First-principles data

crystal; symmetry; system; theory; remark; result; expt.
In5N2Sb3; Cm, monoclinic; -; WC; -; mean density of states in a window of roughly ±0.2 eV centred on E_F 0.144 states/eV per atom; -
Mn5B6; Cmmm, orthorhombic; ferromagnetic configuration; PBEsol; -; formation enthalpy -0.49 eV per atom; -
C11H20N2O3; P1, triclinic; -; rMS-RPBEl; doubtful; direction-averaged hole mass m_h (harmonic mean) 4.478 mₑ; -
Co3Zn2B2; Cmmm; no spin; PBEsol; -; "cell length a 2.941 angstrom; length of lattice vector b 16.54 angstrom; length of lattice vector c 2.742 angstrom; volumetric mass density 8.195 g cm⁻³; average nearest-neighbour interatomic distance 2.088 angstrom"; -
Pb3Ge2Sn; I-4m2; -; LDA; -; mean density of states in a window of roughly ±0.2 eV centred on E_F 0.264 states/eV per atom; -
ordered Mg0.5Zn0.5O; P3m1, trigonal; under uniaxial strain of +1.5% in the [11-20] direction; PET-OMAD-S (machine-learned potential); -; "E(ε) − E(0) 0.931 meV per atom; applied uniaxial stress (σ > 0 for tension) 1.673 GPa"; -
Fe2Ni9Pb; P4/mmm; -; PBEsol+DMFT; -; "largest local d moment surviving at long times in the paramagnet 2.560 μ_B; largest unscreened (instantaneous) d-shell local moment 2.774 μ_B"; -
SrGeS3; Pm-3m; -; TM; -; formation enthalpy -0.93 eV per atom; -
Zr2SiC; P63/mmc; -; r2SCAN; -; computed bandgap 0.00 eV; -
InMoN2; R-3m, rhombohedral; -; SCAN+rVV10; -; V/N 13.0 Å³ per atom; -
CdNi2Al; P4/mmm; -; HSE06; -; V/N 13.3 Å³ per atom; -
HfTiIr4Zn2; P4/mmm, tetragonal; P4/mmm chemical order, 33% hetero-pairs; PBEsol; -; V/N 14.6 Å³ per atom; -
Gd3YCd12; P-6m2, hexagonal; -; PET-OMat-S (machine-learned potential); -; V/N 24.4 Å³ per atom; -
xenon; P63/mmc, hexagonal; under biaxial strain of -3.6% in the (0001) plane; rVV10; -; V/N 51.2 Å³ per atom; -
CaPdBN; P4/nmm; -; r2SCAN; -; "cell length a 3.770 angstrom; length of lattice vector c 7.608 angstrom; volumetric mass density 5.261 g cm⁻³; average nearest-neighbour interatomic distance 1.845 angstrom; shortest B nearest-neighbour distance 1.364 angstrom; longest B bond length in the first coordination shell 1.364 angstrom"; a = 3.774, c = 7.609 Å (tetragonal)
HfGeS4; I41/a, tetragonal; -; HSE06; -; computed bandgap 0.92 eV; -